Relaxed structures from a DFT study of interstitial O near the interface of orthorhombic Hf0.5Zr0.5O2(100) on amorphous SiO2

They can include metastable forms and reference structures, such as a clean host or a free molecule. Learned potentials proposed many of the starting structures, and made any amorphous part.

A periodic cell (Hf25O175Si37Zr25, charge -1, net moment 1 μB), relaxed in r2SCAN:
262
Lattice="11.3069 0 0 0.0483 11.343 0 0 0 25.8547" pbc="T T T"
O 9.671 8.025 0.026
O 11.189 10.305 0.032
O 6.714 1.106 0.147
O 2.843 6.04 0.249
O 9.278 1.909 0.285
O 4.924 7.691 0.291
O 7.247 8.861 0.3
O 0.309 6.792 0.362
O 2.446 10.949 0.399
O 4.834 4.123 0.452
Hf 1.068 4.977 0.945
Zr 2.429 1.876 0.958
Zr 9.103 4.147 0.97
Hf 3.547 9.323 1.096
Zr 11.297 8.642 1.191
Zr 4.642 5.862 1.327
Zr 6.828 10.738 1.265
Hf 10.457 0.642 1.438
Hf 5.907 2.801 1.393
Hf 8.234 7.422 1.427
O 8.792 10.754 1.742
O 4.254 1.594 1.792
O 10.91 3.683 1.837
O 6.6 6.199 1.875
O 1.85 8.463 1.917
O 2.033 3.445 2.45
O 5.344 10.1 2.426
O 0.941 1.109 2.474
O 7.7 3.336 2.464
O 8.905 5.628 2.602
O 9.933 7.942 2.576
O 3.261 5.609 2.739
O 4.154 7.95 2.694
O 11.036 10.262 2.691
O 6.491 1.045 2.75
O 5.304 4.016 3.048
O 0.72 6.114 2.965
O 7.502 8.657 3.013
O 3.019 10.727 3.044
O 9.788 1.626 3.124
Zr 4.607 0.518 3.635
Zr 0.273 2.866 3.631
Zr 7.069 5.128 3.676
Zr 2.424 7.34 3.65
Zr 9.276 9.709 3.737
Hf 7.954 1.827 4.038
Hf 10.32 6.312 4.031
Hf 5.657 8.601 3.983
Hf 1.259 10.899 3.992
Hf 3.437 4.087 4.056
O 3.49 1.987 4.468
O 10.333 4.245 4.527
O 5.823 6.538 4.487
O 1.239 8.807 4.519
O 8.087 11.107 4.532
O 0.511 1.294 5.049
O 7.301 3.568 5.091
O 9.578 8.104 5.077
O 5.066 10.347 5.051
O 2.752 5.824 5.17
O 8.48 5.839 5.235
O 6.183 1.305 5.344
O 1.684 3.562 5.252
O 3.946 8.09 5.284
O 10.717 10.396 5.284
O 4.686 4.255 5.746
O 0.186 6.525 5.743
O 6.961 8.816 5.701
O 2.472 11.083 5.733
O 9.169 2.018 5.776
Zr 2.313 1.805 6.309
Zr 9.117 4.092 6.32
Zr 4.581 6.356 6.312
Zr 0.08 8.642 6.293
Zr 6.859 10.898 6.308
Hf 10.371 0.64 6.631
Hf 8.133 7.431 6.609
Hf 3.655 9.685 6.633
Hf 5.87 2.882 6.687
Hf 1.374 5.139 6.687
O 6.444 6.226 7.121
O 1.934 8.554 7.146
O 4.148 1.729 7.196
O 10.961 3.966 7.177
O 8.688 10.83 7.182
O 0.834 1.13 7.622
O 7.638 3.433 7.745
O 3.16 5.655 7.731
O 9.903 7.955 7.667
O 5.413 10.235 7.679
O 11.04 10.222 7.845
O 8.797 5.691 7.857
O 4.287 7.982 7.878
O 6.538 1.162 7.994
O 2.006 3.392 7.955
O 7.525 8.557 8.343
O 9.772 1.748 8.441
O 5.248 3.944 8.444
O 0.762 6.257 8.372
O 3.067 10.814 8.393
Zr 6.958 5.221 8.939
Zr 2.513 7.435 8.911
Zr 9.224 9.742 8.912
Zr 4.755 0.643 8.987
Zr 0.187 2.889 8.975
Hf 10.218 6.432 9.209
Hf 1.22 10.826 9.168
Hf 5.712 8.703 9.306
Hf 7.943 1.93 9.376
Hf 3.434 4.045 9.375
O 5.699 6.605 9.69
O 1.197 8.765 9.659
O 10.31 4.356 9.832
O 3.526 1.968 9.997
O 8.268 11.271 9.968
O 0.624 1.216 10.138
O 2.734 5.826 10.29
O 9.618 8.166 10.265
O 5.148 10.458 10.274
O 7.314 3.703 10.435
O 8.419 5.988 10.413
O 10.713 10.389 10.392
O 3.905 8.198 10.544
O 1.603 3.551 10.643
O 6.191 1.457 10.655
O 7.034 8.949 10.95
O 4.679 4.291 11.073
O 11.305 6.543 11.052
O 2.24 10.83 11.124
O 9.174 2.199 11.167
Zr 2.179 1.56 11.534
Zr 9.055 4.284 11.517
Zr 4.472 6.398 11.478
Zr 0.148 8.674 11.491
Hf 10.028 0.416 11.714
Zr 6.767 10.956 11.693
Hf 1.246 5.274 11.889
Hf 8.264 7.572 11.871
Hf 5.918 3.031 12.153
O 6.41 6.397 12.161
O 1.864 8.197 12.263
Hf 3.379 9.507 12.272
O 10.876 3.99 12.547
O 8.488 11.107 12.609
O 0.28 1.484 12.655
O 3.496 0.946 12.931
O 3.038 5.782 12.87
O 9.91 8.2 12.937
O 8.791 5.816 12.992
O 11.007 10.331 12.985
O 5.199 10.347 13.06
O 6.091 1.242 13.177
O 4.634 7.742 13.189
O 1.912 3.272 13.267
O 7.47 3.813 13.252
Si 0.297 2.879 13.456
O 7.309 8.306 13.549
O 4.534 3.39 13.587
Si 6.127 7.252 13.588
Si 4.795 0.44 13.776
O 0.829 5.843 13.812
Si 10.382 9.284 14.09
O 2.747 9.841 14.127
Si 7.838 5.166 14.166
Si 3.17 3.465 14.41
Si 2.313 6.091 14.363
O 6.502 6.024 14.618
O 0.386 8.701 14.821
O 11.102 2.699 14.928
O 2.899 4.836 15.212
O 2.607 7.421 15.197
Si 1.955 8.912 15.172
O 9.296 9.646 15.22
O 4.671 0.502 15.393
O 2.814 2.259 15.433
O 8.758 5.02 15.466
O 0.523 0.337 16.051
Si 4.026 1.675 16.337
Si 11.153 1.78 16.266
O 5.045 2.935 16.417
O 9.549 7.401 16.487
O 9.605 1.527 16.644
O 1.955 9.565 16.663
Si 9.39 5.823 16.75
Si 9.318 9.004 16.754
O 7.502 3.004 17.149
O 10.799 5.085 17.088
Si 0.735 10.496 17.181
O 0.58 2.697 17.377
O 10.675 9.657 17.4
Si 6.018 3.395 17.623
O 8.03 9.316 17.651
O 3.582 1.303 17.846
Si 8.713 2.192 17.817
O 5.943 4.957 17.933
O 8.505 5.55 18.046
Si 11.07 3.879 18.142
O 6.681 7.352 18.419
O 1.098 11.258 18.562
O 8.031 1.068 18.709
O 9.702 3.168 18.663
Si 7.069 5.856 18.711
O 5.549 2.583 18.944
Si 7.22 8.829 19.102
Si 4.197 1.77 19.299
O 0.622 4.404 19.374
O 5.575 9.171 19.439
O 1.318 6.971 19.757
O 10.089 0.024 19.858
Si 8.496 0.177 19.971
O 7.699 10.199 20.013
Si 0.358 10.971 19.976
O 4.585 0.464 20.137
O 8.18 7.946 20.135
O 7.218 5.328 20.241
O 0.495 9.399 20.218
O 3.257 2.658 20.306
Si 1.163 5.495 20.4
O 3.075 8.868 20.483
Si 1.571 8.305 20.654
Si 4.697 8.892 20.734
O 2.624 5.096 20.922
O 0.987 0.472 21.169
O 5.058 4.285 21.161
O 8.263 1.053 21.302
Si 3.544 3.873 21.379
O 5.066 7.485 21.459
Si 6.546 4.716 21.557
Si 4.695 0.232 21.737
O 0.199 5.565 21.706
O 4.997 10.004 21.906
O 7.331 3.401 22.065
O 1.147 7.959 22.191
Si 7.329 1.816 22.324
O 3.296 0.61 22.422
O 5.834 1.192 22.373
Si 1.703 0.705 22.577
O 6.448 5.762 22.799
Si 0.471 6.649 22.876
Si 5.435 7.012 22.946
O 3.349 3.654 22.989
O 1.338 2.161 23.197
O 10.409 6.813 23.717
O 1.282 10.947 23.69
O 8.054 1.583 23.764
O 4.099 6.642 23.779
O 6.18 8.182 23.814
O 1.6 6.196 23.937
Si 2.491 2.877 24.123
Si 2.809 6.949 24.728
O 3.301 1.773 24.978
O 2.632 8.486 25.211
Si 7.897 1.973 25.283
Si 10.175 6.474 25.292
Si 5.87 8.69 25.29
Si 1.151 11.133 25.271
O 1.867 3.622 25.485
O 10.664 4.814 25.536
O 5.202 10.126 25.65
O 7.406 3.462 25.702
O 0.593 1.256 25.803
O 8.632 5.93 25.841

A periodic cell (Hf25O175Si37Zr25, charge -2), relaxed in r2SCAN:
262
Lattice="11.3069 0 0 0.0483 11.343 0 0 0 25.8547" pbc="T T T"
O 9.626 7.95 0.034
O 11.169 10.262 0.008
O 6.697 1.067 0.127
O 8.588 5.841 0.06
O 2.774 6.026 0.145
O 9.255 1.858 0.282
O 0.276 6.74 0.333
O 4.889 7.687 0.296
O 7.222 8.82 0.321
O 4.805 4.082 0.439
O 2.412 10.925 0.387
Zr 2.409 1.829 0.952
Zr 9.089 4.065 1.012
Hf 1.069 4.946 0.961
Hf 3.522 9.303 1.081
Zr 4.591 5.846 1.249
Zr 11.271 8.596 1.162
Zr 6.814 10.709 1.255
Hf 10.447 0.6 1.436
Hf 5.889 2.764 1.381
Hf 8.196 7.374 1.447
O 8.781 10.708 1.735
O 4.242 1.554 1.782
O 10.907 3.625 1.861
O 6.541 6.161 1.877
O 1.826 8.417 1.891
O 5.341 10.069 2.426
O 0.928 1.07 2.477
O 7.678 3.292 2.47
O 2.026 3.398 2.459
O 8.868 5.586 2.633
O 9.921 7.901 2.571
O 6.482 1.013 2.739
O 3.228 5.571 2.67
O 4.13 7.927 2.694
O 11.031 10.219 2.675
O 0.701 6.075 2.949
O 7.495 8.609 3.03
O 3.011 10.697 3.03
O 9.774 1.583 3.122
O 5.29 3.956 3.051
Zr 4.601 0.49 3.628
Zr 0.272 2.83 3.642
Zr 2.41 7.311 3.636
Zr 7.036 5.096 3.679
Zr 9.273 9.675 3.729
Hf 7.944 1.794 4.041
Hf 3.434 4.061 4.033
Hf 10.306 6.283 4.031
Hf 5.641 8.577 3.981
Hf 1.253 10.869 3.986
O 3.489 1.963 4.462
O 10.337 4.219 4.53
O 5.81 6.514 4.485
O 1.239 8.782 4.5
O 8.079 11.073 4.52
O 0.513 1.265 5.056
O 7.302 3.543 5.091
O 2.763 5.798 5.136
O 9.579 8.079 5.072
O 5.064 10.327 5.051
O 8.478 5.812 5.239
O 6.186 1.28 5.339
O 1.689 3.538 5.25
O 3.945 8.07 5.282
O 10.719 10.372 5.273
O 4.686 4.231 5.734
O 0.198 6.507 5.724
O 6.953 8.792 5.7
O 2.475 11.061 5.722
O 9.173 1.993 5.769
Zr 2.328 1.786 6.308
Zr 9.124 4.072 6.319
Zr 4.592 6.337 6.307
Zr 0.089 8.625 6.29
Zr 6.869 10.876 6.306
Hf 10.385 0.623 6.631
Hf 8.14 7.415 6.606
Hf 3.666 9.67 6.632
Hf 5.879 2.869 6.684
Hf 1.385 5.124 6.676
O 6.456 6.204 7.11
O 1.948 8.535 7.124
O 4.158 1.716 7.191
O 10.973 3.958 7.172
O 8.704 10.812 7.159
O 0.852 1.122 7.632
O 7.654 3.419 7.74
O 3.17 5.645 7.714
O 9.92 7.942 7.652
O 5.429 10.225 7.687
O 11.059 10.216 7.837
O 8.812 5.681 7.854
O 4.308 7.97 7.867
O 6.547 1.158 7.983
O 2.017 3.388 7.952
O 7.546 8.542 8.326
O 9.792 1.739 8.429
O 5.267 3.941 8.432
O 0.783 6.256 8.354
O 3.081 10.807 8.382
Zr 6.987 5.21 8.937
Zr 2.533 7.436 8.902
Zr 9.234 9.738 8.911
Zr 4.777 0.632 8.993
Zr 0.203 2.89 8.98
Hf 10.245 6.429 9.203
Hf 1.236 10.847 9.169
Hf 5.74 8.702 9.306
Hf 7.964 1.919 9.374
Hf 3.452 4.046 9.368
O 1.237 8.79 9.636
O 5.742 6.603 9.676
O 10.334 4.357 9.818
O 8.239 11.256 9.905
O 3.543 1.97 9.973
O 0.628 1.231 10.168
O 9.661 8.167 10.244
O 2.772 5.833 10.277
O 5.152 10.449 10.295
O 7.343 3.7 10.43
O 8.458 5.985 10.414
O 10.73 10.405 10.378
O 3.947 8.19 10.509
O 6.207 1.456 10.645
O 1.645 3.563 10.645
O 7.081 8.954 10.923
O 0.053 6.552 11.025
O 4.701 4.293 11.059
O 2.29 10.87 11.116
O 9.219 2.198 11.152
Zr 2.226 1.587 11.546
Zr 9.086 4.286 11.519
Zr 4.52 6.405 11.464
Zr 0.202 8.689 11.483
Hf 10.134 0.438 11.735
Zr 6.819 10.961 11.691
Hf 1.303 5.309 11.895
Hf 8.328 7.582 11.871
Hf 5.948 3.047 12.153
O 6.454 6.403 12.151
O 1.937 8.22 12.216
Hf 3.458 9.528 12.234
O 10.936 4.029 12.515
O 8.553 11.13 12.554
O 0.349 1.526 12.702
O 3.583 1.042 12.919
O 3.099 5.829 12.868
O 9.988 8.2 12.9
O 11.081 10.327 12.948
O 8.839 5.826 12.998
O 4.696 7.789 13.146
O 5.25 10.402 13.065
O 6.17 1.278 13.176
O 7.505 3.836 13.224
O 1.965 3.336 13.289
Si 0.347 2.944 13.467
O 7.358 8.339 13.505
O 4.601 3.462 13.606
Si 6.18 7.283 13.567
Si 4.862 0.499 13.786
O 0.894 5.908 13.805
Si 10.465 9.275 14.089
O 2.831 9.904 14.067
Si 7.873 5.175 14.166
Si 3.232 3.544 14.426
Si 2.377 6.178 14.363
O 6.551 6.064 14.608
O 0.515 8.706 14.743
O 11.079 2.839 14.916
O 2.959 4.922 15.215
O 2.711 7.509 15.183
Si 2.046 9.006 15.154
O 9.403 9.652 15.178
O 4.76 0.624 15.397
O 2.898 2.352 15.466
O 8.749 4.941 15.477
O 0.576 0.516 15.959
O 9.585 7.366 16.146
Si 11.148 1.908 16.252
Si 4.119 1.781 16.371
O 5.103 3.076 16.49
O 2.034 9.766 16.586
O 9.607 1.656 16.666
Si 9.373 5.879 16.694
Si 9.409 8.924 16.793
O 7.811 9.414 17.103
Si 0.776 10.665 17.089
O 10.746 5.146 17.151
O 10.768 9.794 17.2
O 7.526 3.128 17.32
O 0.588 2.812 17.359
Si 6.035 3.565 17.726
O 3.683 1.363 17.87
Si 8.735 2.247 17.896
O 8.412 5.747 17.969
O 5.934 5.14 18.064
Si 11.074 3.945 18.181
O 0.908 0.148 18.486
O 9.351 8.315 18.484
Si 7.83 8.819 18.638
O 8.102 1.05 18.742
O 9.734 3.207 18.754
Si 7.094 6.001 18.848
O 5.571 2.716 19.018
O 6.816 7.579 18.955
Si 4.276 1.8 19.341
O 0.675 4.441 19.383
O 4.187 8.998 19.401
O 7.651 9.997 19.762
Si 8.437 0.019 19.936
O 1.305 6.982 19.945
Si 0.354 11.018 19.915
O 0.851 9.521 20.049
O 10.068 11.123 19.962
O 4.767 0.523 20.156
O 3.288 2.638 20.348
O 7.317 5.332 20.319
Si 1.153 5.479 20.489
Si 1.375 8.298 20.904
Si 4.285 8.738 20.904
O 2.587 5.045 21.042
O 0.853 0.572 21.149
O 5.055 4.335 21.149
O 8.045 0.759 21.312
Si 3.566 3.853 21.418
O 5.129 7.42 21.473
Si 6.56 4.66 21.574
O 2.784 8.522 21.635
Si 4.68 0.139 21.728
O 0.122 5.459 21.748
O 4.977 9.922 21.89
O 7.28 3.261 21.972
O 0.276 8.064 22.101
O 3.228 0.536 22.307
Si 7.241 1.685 22.326
Si 1.657 0.707 22.523
O 5.748 1.1 22.518
Si 0.177 6.646 22.846
O 6.456 5.665 22.855
O 3.433 3.602 23.035
Si 5.436 6.937 22.952
O 1.361 2.166 23.187
O 8.056 1.552 23.74
O 10.162 6.574 23.749
O 1.232 10.96 23.657
O 1.494 6.453 23.775
O 4.087 6.596 23.797
O 6.197 8.093 23.844
Si 2.519 2.838 24.129
Si 2.749 6.989 24.643
O 3.292 1.71 24.984
O 2.629 8.507 25.2
Si 1.123 11.107 25.241
Si 7.882 1.931 25.262
Si 10.108 6.373 25.342
Si 5.857 8.658 25.285
O 1.875 3.583 25.491
O 10.646 4.738 25.593
O 5.2 10.102 25.641
O 7.391 3.415 25.703
O 0.565 1.223 25.801

A periodic cell (Hf25O175Si37Zr25, net moment 2 μB), relaxed in r2SCAN:
262
Lattice="11.3069 0 0 0.0483 11.343 0 0 0 25.8547" pbc="T T T"
O 9.669 8.017 0.028
O 11.181 10.295 0.032
O 6.703 1.098 0.152
O 9.274 1.9 0.275
O 2.838 6.028 0.254
O 4.923 7.675 0.295
O 7.249 8.857 0.303
O 4.833 4.123 0.443
O 0.314 6.788 0.353
O 2.438 10.94 0.402
Zr 2.42 1.865 0.968
Zr 9.096 4.142 0.972
Hf 1.063 4.97 0.953
Hf 3.546 9.326 1.113
Zr 11.294 8.634 1.196
Zr 4.639 5.85 1.342
Zr 6.827 10.734 1.276
Hf 10.451 0.638 1.439
Hf 5.895 2.799 1.395
Hf 8.232 7.415 1.432
O 8.789 10.755 1.744
O 4.246 1.593 1.795
O 10.903 3.673 1.832
O 6.598 6.197 1.878
O 1.851 8.454 1.911
O 2.025 3.438 2.447
O 5.333 10.093 2.422
O 0.937 1.105 2.471
O 7.692 3.331 2.461
O 8.902 5.622 2.6
O 9.928 7.938 2.578
O 3.245 5.603 2.739
O 4.149 7.941 2.697
O 11.032 10.258 2.689
O 6.482 1.039 2.753
O 5.295 4.025 3.038
O 0.711 6.108 2.956
O 7.497 8.661 3.009
O 3.014 10.72 3.037
O 9.782 1.623 3.122
Zr 4.601 0.514 3.64
Zr 0.265 2.864 3.633
Zr 7.067 5.125 3.678
Zr 2.419 7.335 3.653
Zr 9.273 9.707 3.74
Hf 7.949 1.824 4.04
Hf 10.316 6.309 4.032
Hf 5.654 8.596 3.986
Hf 1.254 10.895 3.992
Hf 3.429 4.085 4.06
O 3.486 1.986 4.467
O 10.328 4.243 4.526
O 5.821 6.536 4.487
O 1.234 8.806 4.514
O 8.083 11.106 4.533
O 0.507 1.292 5.046
O 7.295 3.566 5.089
O 9.574 8.103 5.077
O 5.063 10.344 5.05
O 2.748 5.823 5.171
O 8.476 5.838 5.234
O 6.178 1.303 5.346
O 1.678 3.561 5.251
O 3.943 8.087 5.285
O 10.713 10.396 5.282
O 4.683 4.254 5.743
O 0.184 6.525 5.739
O 6.958 8.816 5.701
O 2.471 11.083 5.728
O 9.165 2.019 5.774
Zr 2.309 1.804 6.308
Zr 9.111 4.091 6.32
Zr 4.578 6.355 6.312
Zr 0.077 8.641 6.291
Zr 6.855 10.897 6.308
Hf 10.367 0.641 6.629
Hf 8.129 7.432 6.609
Hf 3.652 9.684 6.632
Hf 5.864 2.882 6.687
Hf 1.37 5.14 6.686
O 6.44 6.229 7.122
O 1.932 8.553 7.141
O 4.143 1.733 7.197
O 10.955 3.97 7.176
O 8.684 10.834 7.182
O 0.829 1.133 7.622
O 7.633 3.435 7.745
O 3.157 5.656 7.731
O 9.899 7.959 7.665
O 5.409 10.237 7.681
O 11.039 10.223 7.84
O 8.792 5.694 7.857
O 4.286 7.983 7.88
O 6.532 1.164 7.998
O 2 3.395 7.955
O 7.522 8.562 8.344
O 9.767 1.753 8.44
O 5.245 3.951 8.444
O 0.759 6.261 8.369
O 3.063 10.819 8.388
Zr 6.953 5.226 8.936
Zr 2.511 7.437 8.905
Zr 9.221 9.747 8.907
Zr 4.749 0.643 8.986
Zr 0.179 2.896 8.972
Hf 10.214 6.437 9.204
Hf 1.216 10.837 9.161
Hf 5.711 8.708 9.305
Hf 7.937 1.937 9.373
Hf 3.429 4.051 9.37
O 5.699 6.61 9.696
O 1.203 8.776 9.654
O 10.304 4.365 9.83
O 3.52 1.975 9.993
O 8.271 11.28 9.973
O 0.613 1.223 10.14
O 2.734 5.832 10.291
O 9.616 8.172 10.263
O 5.143 10.46 10.28
O 7.306 3.711 10.438
O 8.417 5.997 10.416
O 10.713 10.394 10.381
O 3.903 8.201 10.545
O 1.597 3.56 10.642
O 6.187 1.461 10.66
O 11.308 6.555 11.045
O 7.033 8.956 10.955
O 4.671 4.295 11.078
O 2.246 10.845 11.118
O 9.172 2.214 11.164
Zr 2.175 1.573 11.527
Zr 9.05 4.294 11.511
Zr 4.474 6.402 11.476
Zr 0.153 8.682 11.473
Hf 10.027 0.431 11.696
Zr 6.772 10.964 11.694
Hf 1.247 5.288 11.883
Hf 8.266 7.583 11.867
Hf 5.912 3.039 12.148
O 6.414 6.401 12.171
O 1.863 8.216 12.27
Hf 3.386 9.517 12.25
O 10.873 4.014 12.539
O 8.497 11.114 12.608
O 0.274 1.502 12.657
O 3.497 0.983 12.93
O 3.036 5.799 12.872
O 9.916 8.217 12.933
O 8.796 5.829 13.003
O 11.025 10.352 12.964
O 5.193 10.365 13.06
O 6.096 1.256 13.186
O 4.636 7.754 13.189
O 1.906 3.298 13.265
O 7.463 3.824 13.256
Si 0.291 2.901 13.443
O 4.539 3.412 13.603
Si 6.128 7.267 13.586
O 7.313 8.317 13.556
Si 4.79 0.459 13.769
O 0.823 5.868 13.811
Si 10.395 9.314 14.06
O 2.754 9.869 14.114
Si 7.828 5.178 14.157
Si 3.163 3.496 14.401
Si 2.307 6.118 14.358
O 6.505 6.046 14.633
O 0.383 8.745 14.833
O 11.083 2.74 14.918
O 2.892 4.863 15.214
O 2.6 7.448 15.2
Si 1.962 8.945 15.154
O 9.305 9.685 15.197
O 4.663 0.527 15.392
O 2.798 2.293 15.434
O 8.738 5.022 15.478
O 0.494 0.372 16.035
Si 11.129 1.817 16.245
Si 4.005 1.694 16.324
O 5.026 2.956 16.442
O 9.576 7.421 16.439
O 9.578 1.579 16.638
O 1.967 9.611 16.649
Si 9.375 5.855 16.722
Si 9.373 9.02 16.7
O 10.753 5.123 17.147
O 7.484 3.065 17.205
Si 0.744 10.537 17.158
O 0.548 2.721 17.372
O 10.687 9.683 17.393
O 8.067 9.275 17.625
Si 5.98 3.392 17.656
O 3.561 1.31 17.837
Si 8.704 2.231 17.824
O 5.881 4.958 18.018
O 8.425 5.711 18.02
Si 11.058 3.893 18.16
O 6.634 7.391 18.446
O 1.085 11.309 18.543
O 8.056 1.085 18.72
O 9.671 3.216 18.682
Si 7.018 5.827 18.767
O 5.542 2.549 18.964
Si 7.357 8.864 19.088
Si 4.181 1.734 19.295
O 0.63 4.374 19.392
O 5.645 9.007 19.44
O 1.342 6.926 19.753
O 10.14 11.28 19.872
Si 8.524 0.196 19.975
O 7.669 10.23 19.979
Si 0.387 10.961 19.961
O 4.564 0.388 20.084
O 8.308 7.954 20.091
O 0.58 9.386 20.14
O 7.22 5.389 20.297
O 3.284 2.607 20.35
Si 1.173 5.459 20.421
O 3.124 8.774 20.491
Si 1.584 8.26 20.641
Si 4.712 8.787 20.793
O 2.632 5.051 20.94
O 5.07 4.289 21.148
O 0.992 0.45 21.169
O 8.291 1.018 21.325
Si 3.564 3.842 21.404
O 5.133 7.404 21.488
Si 6.548 4.694 21.595
Si 4.702 0.193 21.692
O 0.2 5.554 21.713
O 5.095 9.966 21.834
O 7.353 3.371 22.017
O 1.123 7.958 22.169
O 5.832 1.176 22.299
Si 7.332 1.793 22.322
O 3.307 0.492 22.405
Si 1.718 0.673 22.581
O 6.465 5.702 22.861
Si 0.465 6.646 22.882
O 3.405 3.629 23.011
Si 5.456 6.957 23.012
O 1.392 2.148 23.166
O 10.404 6.809 23.715
O 1.272 10.935 23.692
O 8.017 1.569 23.768
O 4.097 6.611 23.79
O 6.185 8.159 23.829
O 1.609 6.203 23.922
Si 2.516 2.86 24.138
Si 2.806 6.943 24.746
O 3.309 1.744 24.982
O 2.643 8.483 25.202
Si 7.885 1.965 25.293
Si 10.173 6.468 25.297
Si 5.869 8.681 25.309
Si 1.143 11.123 25.277
O 1.874 3.61 25.48
O 10.663 4.809 25.535
O 5.198 10.117 25.646
O 7.399 3.457 25.696
O 0.588 1.25 25.794
O 8.628 5.923 25.838
